Simulation summary

HSE06 hybrid DFT gives a missing Ti atom in rutile O$_2$Ti [P4$_2$/mnm] (net spin 0 μB at charge -2 and 1 μB at charge -3, in a metastable form at charge -3) (remark: one charge is never the lowest (negative U); an unsure charge correction; depends on the cell's size) a mass-weighted lattice relaxation ΔQ between the -2 and -3 charge states of 1.47 amu^½ Å and a peak atomic displacement for the -2/-3 charge-state pair of 0.11 Å.
r2SCAN-D4/SMD//B3LYP-D4 gives the aqueous cleavage of the Si-N bond of Si(OPO(OH)2)(OH)2-NHSiH3 (a cluster model of nitride in phosphoric acid) by HF2⁻ with NH4⁺ (3 further explicit waters, etchant at 1 mol/L, its parts already together, associative path) (remark: this method missed its lab check; the change with temperature is unreliable; ωB97M-V's Si-N barriers are far below those from measured etch rates) a decadic logarithm of the Eyring–Polanyi rate per bond in s⁻¹ at 80 °C with the pre-formed etchant complex at 1 mol dm⁻³ of 10.1.
r2SCAN on r2SCAN+rVV10 geometries gives the reaction Si-O + HCl → Si-Cl + H-O of one molecule with one Si-O bond in amorphous Al$_2$SiO$_5$ network (mean over 3 typical bonds) (remark: the same calculation in r2SCAN+rVV10 missed its lab check on reaction energies; a learned potential made the glass; the search is unsure in glasses with a metal; many such bonds gave no path; at some sites it includes a lasting rearrangement of the glass) a ΔE$_{rxn}$ (vs. free molecule + empty glass, negative = favourable) of 1.89 eV.
optB88-vdW on rev-vdW-DF2 geometries gives an ordered monolayer of the thiol C11H24S (R-SH → RS* + ½ H2, R = undecyl) on bare NiAl(110) (4.33 molecules per nm², 1 per cell) (remark: not checked against measurements) a monolayer formation energy per molecule from the uncoated substrate and the vapor (negative values favorable) of -2.35 eV.
r2SCAN molecular dynamics predicts that the recoil ejection of SiF2 from the surface of reconstructed amorphous SiO$_2$ surface with free OH, with 5.5 HF/nm² added (kick along the outward normal to the group SiF2 as a whole, which has 2 Si-O bonds to the surface and whose Si lies 2.10 Å below the highest atom, 1.45 nm² cell at 0 K, one trajectory after a recoil of 19.89 eV) (remark: a learned potential made the glass) has a potential energy change ΔV at 72.84 fs along the trajectory of 12.16 eV, a potential energy change ΔV at 95.34 fs along the trajectory of 13.01 eV, a potential energy change ΔV at 119.34 fs along the trajectory of 12.94 eV and a potential energy change ΔV at 152.34 fs along the trajectory of 12.73 eV.
HSE06 on r2SCAN geometries gives an O atom (bonded to 3 In; to 4 In without the defect; 2.87 Å from the defect) at interstitial H (charge -1; as H on metal; nearest metals In at 1.9 Å, In at 1.9 Å, In at 3.2 Å, In at 3.2 Å and In at 3.5 Å) in amorphous In-Zn mixed oxide with a molar In-to-Zn ratio of 5:1 (remark: such values missed their lab check; a learned potential made the glass; usually not the lowest form at this charge; includes a lasting rearrangement of the glass) a C_Q(¹⁷O) of 3.22 MHz.
ωB97M-V/C-PCM//B3LYP-D4 predicts that HF$_2$⁻-mediated Si–O bond scission in the SiO$_2$ model cluster Si(OH)$_2$F-OSiH$_3$ in water (1 further explicit water, etchant at 1 mol/L, associative path) (remark: this method missed its lab check; with so few waters the separated reactants lie too high, so the etchant seems too reactive) has a relative Gibbs energy of the pre-reactive complex (25 °C, separated reactants as zero) of 1.6 kJ mol⁻¹, an activation free energy from the separated reactants to the first transition state (Si–F bond formation) at 25 °C of 19.8 kJ mol⁻¹, a G$_{rel}$ of the intermediate (adduct, 25 °C, separated reactants as reference) of 4.6 kJ mol⁻¹, a G$_{rel}$ of transition state 2 (H transfer and Si–O bond rupture, 25 °C, zero at the isolated reactants) of 35.0 kJ mol⁻¹ and a relative free energy of the product complex (PC) at 25 °C, with the sum of the isolated reactants set to zero of -12.3 kJ mol⁻¹.
r2SCAN meta-GGA predicts that an O atom (bonded to 4 In; 3.59 Å from the defect) at interstitial H (charge -1; as a hydroxyl; nearest metals In at 2.8 Å, In at 2.8 Å, In at 3.0 Å, In at 3.0 Å and In at 3.2 Å) in amorphous In-Ga mixed oxide with a molar In-to-Ga ratio of 2:1 (remark: not checked against measurements; a learned potential made the glass; metals trap two of the electrons, and in HSE06 such forms are almost never as stable as charge +1; includes a lasting rearrangement of the glass; without the cell's charged background, about 0.2 eV higher per unit of positive charge; with the core hole its sign may differ) has an O 1s binding energy shift without final-state effects, relative to the O average in the defect-free film of -0.42 eV and an O 1s binding energy shift without final-state effects, relative to the same atom in the absence of the defect of 0.06 eV.
HSE06 on r2SCAN+rVV10 geometries gives a (001) superlattice of rock-salt MgO and ZnO (3 and 1 cation planes in turn, stress-free) (remark: not checked against measurements) an energy with respect to 0.75 rock-salt MgO + 0.25 wurtzite ZnO of 64.0 meV per formula unit.
r2SCAN meta-GGA predicts that diffusion of the Al self-interstitial along the coincidence interface of Al3Sc(111) with Ru(0001) (matched at 3:13 surface cells, rotated by 16.1°, Ru strained by 2.7% and 2.7%) (remark: this method missed its lab check; an idealized interface; may depend on the cell's width; metastable, as the host can rebuild around the defect) has a migration barrier along [10$\bar{1}$] of 1.04 eV, a migration barrier along [$\bar{1}$2$\bar{1}$] of 1.04 eV, a lowest-direction migration energy relative to bulk of 0.96 eV and a migration barrier in the easiest direction minus the bulk's, plus the segregation energy of -0.69 eV.
HSE06 ΔSCF on r2SCAN geometries gives Co on C's site in C [Fd-3m] (charge +1, atom: C with 3 C at 1.51 Å and 1 Co at 1.74 Å, 1.7 Å from the defect) (remark: such values missed their lab check; one k-point can split like atoms by about 0.3 eV) a C 1s BE shift vs. pristine crystal of 0.18 eV.
r2SCAN-D4//ωB97X-D3(BJ) predicts that the gas-phase oxidative addition Rh(C2H4)(acac) + HBr → RhH(C2H4)(acac)Br (acac: acetylacetonate) (remark: the same calculation in ωB97M-V missed its lab check on transition metals' reaction enthalpies) has a ΔH of reaction at 298 K of -163.9 kJ mol⁻¹.
RPBE on rescaled r2SCAN geometries gives a self-supporting film (orientation (11$\bar{2}$0), thickness 0.43 nm) of Al$_3$Ir [P6$_3$/mmc] (2 atomic layers, 300 K, current along [1-100]) (remark: not checked against measurements) a width-normalized ballistic conductance of 2.62 G₀/nm, a ballistic conductance per unit cross-sectional area of 0.471 ×10¹⁵ S/m², a bulk-normalized ballistic conductance per area of 1.85 and a ratio of electrical conductivity to that of the bulk for a common constant relaxation time of 1.23.
HSE06 hybrid DFT predicts that a missing Al atom paired with a Sc substitutional on Al in wurtzite AlN (charge -1, spin 1, about Cs symmetry, nucleus: Sc with 5 N at 1.96 to 2.73 Å, part of the defect, 4.32 Å from the atom with the most spin) (remark: not checked against measurements) has an eQV_zz/h at the ⁴⁵Sc nucleus of -28.9 MHz and a quadrupolar asymmetry parameter η$_Q$ of 0.84.
r2SCAN+rVV10 gives one B atom on free-standing monolayer h-BN with a four-atom hole (one B and its three neighbours) (where it lands) a largest harmonic wavenumber from the guest-only partial Hessian (sheet frozen) of 935 1/cm, a 2nd highest harmonic wavenumber of the guest with the sheet frozen of 564 1/cm and a 3rd highest guest harmonic frequency in the rigid-membrane approximation of 338 1/cm.
HSE06 on r2SCAN+rVV10 geometries gives layered hexagonal phase of Zn$_{0.67}$Mg$_{0.33}$O with lanthanum on 4.17% of the cation sites and a compensating cation-vacancy concentration of 2.08% of those sites, constrained to stay flat (stress-free, one quasi-random Zn29Mg16La2O48 cell) (remark: not checked against measurements) a highest occupied level relative to that of the wurtzite phase, aligned at the anions of 0.17 eV and a conduction band minimum relative to that of the wurtzite phase, anion-aligned of 0.08 eV.